An O atom (neighbours Ga at 1.82 Å (which has 4 O), In at 2.13 Å (5 O), In at 2.34 Å (6 O); 3.25 Å from the defect) at an O vacancy holding two H (charge 0; as two H on metals; the missing O was bonded to 2 In and 1 Ga; nearest metals Ga at 1.9 Å, In at 2.1 Å, In at 2.2 Å, Ga at 3.6 Å and In at 3.7 Å) in amorphous In-Ga oxide (In:Ga = 1:1) was studied in r2SCAN ΔSCF (remark: not checked against measurements; a learned potential made the glass), where its O 1s core-level binding energy shift relative to the O average in the defect-free film equals -0.33 eV. An O atom (neighbours Ga at 1.81 Å (which has 4 O), Zn at 1.94 Å (4 O), Zn at 2.01 Å (3 O), Zn at 2.46 Å (5 O); 2.49 Å from the defect) at interstitial H (charge -1; as H on metal; nearest metals Zn at 1.7 Å, Zn at 1.8 Å, Ga at 3.0 Å, Ga at 3.0 Å and Zn at 3.2 Å) in amorphous-phase InGaZnO4 was studied in r2SCAN ΔSCF (remark: not checked against measurements; a learned potential made the glass; usually not the lowest form at this charge; without the cell's charged background, about 0.2 eV higher per unit of positive charge), where its O 1s core-level binding energy shift relative to the O average in the defect-free film equals -0.53 eV. Within r2SCAN ΔSCF on HSE06 geometries, an O atom (bonded to 2 Si at 1.62 to 1.64 Å with an angle of 138°; 2.7 Å from the defect's centre; 0.5 Å into the Si from the interface) at interstitial H (charge +1; 2.5 Å into the Si from the interface) in a stack of SiO2 on Si(001) (model 2) (remark: atoms' shifts narrowly missed their lab check; one small model of the interface) is found to have a ΔBE (O 1s, same atom, with defect minus without) of 0.64 eV. An O atom (bonded to 1 Si at 1.58 Å and 1 In at 1.98 Å with an angle of 141°; 2.1 Å into the amorphous SiO2 from the interface) in a stack of amorphous SiO2 on amorphous InGaZnO4 was studied in PBEsol ΔSCF on HSE06 geometries (remark: atoms' shifts narrowly missed their lab check; one small model of the interface; includes this model's interface dipole), where its O 1s core-level shift with respect to the mean binding energy in the a-InGaZnO4 interior equals -0.27 eV, its ΔEB(O 1s, initial state) relative to the amorphous InGaZnO4 interior mean equals -1.36 eV and its screening contribution to the O 1s binding energy shift relative to the average in the amorphous InGaZnO4 interior equals 1.09 eV.